Calculated properties

crystal	space group	functional	B$_0$ [GPa]	expt.
monoclinic ordered In$_{0.5}$Ga$_{0.3}$Al$_{0.2}$Sb	No. 6	PET-OMAD-S (machine-learned potential)	44	-
CoMg3ZnO5	Imm2	MACE-MPA-0 (machine-learned potential)	151	-
tetragonal ordered Si$_{0.75}$Ge$_{0.25}$	No. 115	DFT-PBEsol	88	-
cubic ordered CdTe$_{0.75}$Se$_{0.25}$	No. 215	PBE+D3(BJ)	42	-
CuAu-ordered GaSb$_{0.5}$As$_{0.5}$	-	DFT (LDA)	64	-
CuAg3O2	R-3m	DFT-PBE	74	-
monoclinic NbTaZr$_4$HfN$_7$	No. 8	PET-MAD-S 1.6 (machine-learned potential)	224	-
triclinic AgAuPt$_3$	No. 2	PET-OMat-S (machine-learned potential)	176	-
SiGe5N8	I-4	PET-OMat-S+D3(BJ) (machine-learned potential)	200	-
hexagonal AgCo	No. 187	DFT-PBE	129	-
cubic ordered ThAs$_{0.75}$P$_{0.25}$	No. 229	DFT (r2SCAN)	103	-
orthorhombic ordered Hf$_{0.5}$Ti$_{0.5}$WO$_4$	No. 65	DFT-PBEsol	263	-
orthorhombic WHfO$_5$	No. 26	PET-OMat-S (machine-learned potential)	44	-
NaLiS2	C2/m	PET-OMat-S (machine-learned potential)	26	-
CsTiI2Cl	P4/mmm	SevenNet-l3i5 (machine-learned potential)	23	-
monoclinic Al$_3$In$_3$AsPSb$_4$	No. 8	PET-OMat-S (machine-learned potential)	45	-
rocksalt NaBr	No. 225	DFT (r2SCAN)	23	bulk modulus 20.3 GPa (piston volume)
tetragonal InAlCdTe$_4$	No. 82	PET-OMat-S+D3(BJ) (machine-learned potential)	31	-
monoclinic Mo$_3$TaW$_4$	No. 6	EAM (force field)	262	-
orthorhombic ordered Al$_{0.25}$In$_{0.75}$Sb$_{0.5}$As$_{0.5}$	No. 35	DFT-PBE	45	-
orthorhombic NiCoGeSi	No. 26	PET-OMat-S (machine-learned potential)	161	-
orthorhombic Ag$_3$Ti	No. 44	PET-MAD-S 1.6 (machine-learned potential)	101	-
monoclinic HgPd$_2$Pt	No. 12	MACE-MPA-0 (machine-learned potential)	153	-
cubic ordered Zr$_{0.25}$Ti$_{0.75}$PdSn	No. 215	MACE-MPA-0 (machine-learned potential)	108	-